Calculated properties

ωB97M-V//r²SCAN+rVV10 gives CO2(ads) on a-SiO2, OH site density 4.1 /nm² (associative (non-dissociative) adsorption at 0.69 nm⁻²) (remark: the same calculation in r2SCAN+rVV10 missed its lab check; one small patch, and a learned potential made the glass; the surface is metastable, as it has a lower form; at best metastable, as a reacted form is lower in r2SCAN+rVV10) an adsorption energy, negative when adsorption is favourable of -0.40 eV.